DFT results

The etch step *TiCl2 + *O + HF(g) + H2O(g) → *TiCl2-F + *O-H + H2O(g), where F is shared with Ti (HF splitting its H-F bond over TiCl2 and O, with H2O as the proton's relay) on (110)-oriented rutile TiO₂ whose chlorinated surface holds 2.6 terminal and 2.6 bridging Cl ligands per square nanometre (initial bond lengths of one Ti at the site: Ti–O 1.83, 1.84, 1.96, 2.01 Å and Ti–Cl 2.47, 2.50 Å, 1.15 nm² cell) was studied in ωB97M-V//r²SCAN+rVV10 (remark: not checked against measurements; a barrierless path may exist; a higher saddle may lie on the way; includes the strain of a crowded layer; other bonds change too; sensitive to the slab's thickness; the barrier may be largely the molecule's release from another site; the product isn't quite the equation's; the saddle covers only a later part of the step; the saddle covers only part of the step), where its energy barrier of the back reaction from the adsorbed products equals 0.33 eV.